crystal	symmetry	system	theory	remark	result
Nb5Ge	Cmmm, #65	Cl_{i} center	r²SCAN	in a cell of 12 atoms	binding energy of a single interstitial Cl atom -1.58 eV; lattice volume expansion due to a single chlorine interstitial 19.5 Å3
half-Heusler DyPtBi	-	Cl_{i} center	r²SCAN	4f moments left out	binding energy of a single interstitial Cl atom 0.40 eV; lattice volume expansion due to a single chlorine interstitial 16.4 Å3; change in total magnetic moment of the cell on adding one Cl atom 0.00 μB
HfZr4N	C2/c, #15	Cl_{i} center	r²SCAN	-	binding energy of a single interstitial Cl atom 1.69 eV; lattice volume expansion due to a single chlorine interstitial 15.0 Å3; change in total magnetic moment of the cell on adding one Cl atom 0.00 μB
Ni5Si3	P63/mcm, #193	Cl_{i} center	r²SCAN	-	binding energy of a single interstitial Cl atom -2.39 eV; lattice volume expansion due to a single chlorine interstitial 19.2 Å3; change in total magnetic moment of the cell on adding one Cl atom 0.00 μB
GdInO3	P63cm	interstitial Cl	r²SCAN	with the framework broken	binding energy of a single interstitial Cl atom -3.16 eV
Hf3ZrN4	P63/mmc, #194	Cl_{i} center	r²SCAN	with one N atom pushed out of its site, with the framework broken	binding energy of a single interstitial Cl atom -6.13 eV
Pd16B3	C2/c	interstitial Cl	r²SCAN	-	binding energy of a single interstitial Cl atom -2.63 eV; lattice volume expansion due to a single chlorine interstitial 24.6 Å3; change in total magnetic moment of the cell on adding one Cl atom 0.00 μB
Ta4N5	I4/m	interstitial Cl	r²SCAN	-	binding energy of a single interstitial Cl atom -4.76 eV; lattice volume expansion due to a single chlorine interstitial 9.1 Å3; change in total magnetic moment of the cell on adding one Cl atom 0.00 μB
Ti6N	P-31m, #162	Cl_{i} center	r²SCAN	-	binding energy of a single interstitial Cl atom 0.82 eV; lattice volume expansion due to a single chlorine interstitial 15.8 Å3; change in total magnetic moment of the cell on adding one Cl atom 0.00 μB
AlGe	P-1, #2	Cl_{i} center	r²SCAN	-	binding energy of a single interstitial Cl atom -0.14 eV; lattice volume expansion due to a single chlorine interstitial 26.1 Å3; change in total magnetic moment of the cell on adding one Cl atom 0.00 μB
ScHf6N8	Fm-3m, #225	Cl_{i} center	r²SCAN	-	binding energy of a single interstitial Cl atom -4.40 eV; lattice volume expansion due to a single chlorine interstitial 14.3 Å3; change in total magnetic moment of the cell on adding one Cl atom 0.00 μB
Zr3SiO8	I-42m, #121	Cl_{i} center	r²SCAN	with one O atom pushed out of its site, with the framework broken	binding energy of a single interstitial Cl atom -5.18 eV
HfZrN2	R-3m, #166	Cl_{i} center	r²SCAN	with one N atom pushed out of its site, with the framework broken	binding energy of a single interstitial Cl atom -6.45 eV
Nb2Mo2AlC3	P63/mmc	interstitial Cl	r²SCAN	-	binding energy of a single interstitial Cl atom -0.91 eV; lattice volume expansion due to a single chlorine interstitial 14.7 Å3; change in total magnetic moment of the cell on adding one Cl atom 0.00 μB
IrGe	Pnma, #62	Cl_{i} center	r²SCAN	in a cell of 16 atoms	binding energy of a single interstitial Cl atom -2.63 eV; lattice volume expansion due to a single chlorine interstitial 37.5 Å3
Hf2TaC2	C2/c	interstitial Cl	r²SCAN	-	binding energy of a single interstitial Cl atom 0.33 eV; lattice volume expansion due to a single chlorine interstitial 11.3 Å3; change in total magnetic moment of the cell on adding one Cl atom 0.00 μB
ScHf3N4	Pm-3m, #221	Cl_{i} center	r²SCAN	with one N atom pushed out of its site, with the framework broken	binding energy of a single interstitial Cl atom -6.92 eV
MoPt3Si4	Pnma, #62	Cl_{i} center	r²SCAN	with the framework broken	binding energy of a single interstitial Cl atom -5.06 eV
ScPd15Cu4	P4/mmm	interstitial Cl	r²SCAN	with the framework broken	binding energy of a single interstitial Cl atom -2.38 eV
Ti3P-type Ta3Ge	-	Cl_{i} center	r²SCAN	-	binding energy of a single interstitial Cl atom -2.63 eV; lattice volume expansion due to a single chlorine interstitial 15.3 Å3; change in total magnetic moment of the cell on adding one Cl atom 0.00 μB
Pt2Te	P63/mmc	interstitial Cl	r²SCAN	sensitive to the k-mesh, with the framework broken	binding energy of a single interstitial Cl atom -0.97 eV
Mg2As2O7·2H2O	P21/c, #14	Cl_{i} center	r²SCAN	-	binding energy of a single interstitial Cl atom -1.73 eV; lattice volume expansion due to a single chlorine interstitial 18.8 Å3; change in total magnetic moment of the cell on adding one Cl atom 1 μB
Zr3NiAs2	Pnma	interstitial Cl	r²SCAN	-	binding energy of a single interstitial Cl atom 0.20 eV; lattice volume expansion due to a single chlorine interstitial 20.7 Å3; change in total magnetic moment of the cell on adding one Cl atom 0.00 μB
CaCu4P2	P42/mnm, #136	Cl_{i} center	r²SCAN	with the framework broken	binding energy of a single interstitial Cl atom -2.15 eV
ScMgAl2	P4/mmm, #123	Cl_{i} center	r²SCAN	-	binding energy of a single interstitial Cl atom -1.63 eV; lattice volume expansion due to a single chlorine interstitial 27.8 Å3; change in total magnetic moment of the cell on adding one Cl atom 0.00 μB
BaCu8P4	I4/m, #87	Cl_{i} center	r²SCAN	with the framework broken	binding energy of a single interstitial Cl atom -1.15 eV
Ni3Si2	Cmcm	interstitial Cl	r²SCAN	with the framework broken	binding energy of a single interstitial Cl atom -3.09 eV
Ti3SiN2	P63/mmc, #194	Cl_{i} center	r²SCAN	with the framework broken	binding energy of a single interstitial Cl atom -2.97 eV
Zr8CO3	C2/m, #12	Cl_{i} center	r²SCAN	with one O atom pushed out of its site, with the framework broken	binding energy of a single interstitial Cl atom 0.94 eV
BaNb7O9	P4/mmm, #123	Cl_{i} center	r²SCAN	-	binding energy of a single interstitial Cl atom -2.97 eV; lattice volume expansion due to a single chlorine interstitial 11.6 Å3; change in total magnetic moment of the cell on adding one Cl atom 0.00 μB
Cu8Si	I4/mmm	interstitial Cl	revTPSS	-	binding energy of a single interstitial Cl atom -4.32 eV; lattice volume expansion due to a single chlorine interstitial 28.1 Å3; change in total magnetic moment of the cell on adding one Cl atom 0.00 μB
GaTi3N2	P63/mmc, #194	Cl_{i} center	r²SCAN	-	binding energy of a single interstitial Cl atom -2.65 eV; lattice volume expansion due to a single chlorine interstitial 17.4 Å3; change in total magnetic moment of the cell on adding one Cl atom 0.00 μB